First-principles data

compound; space group; method; remark; computed direct band gap [eV]
S4Se2Sn3; P-3m1, no. 164; HSE06 hybrid DFT; -; 1.892
PtS2Se2Ti; P2/m, no. 10; DFT (PBEsol); doubtful: the gap is so narrow that the bands may be crossed or inverted; 0.235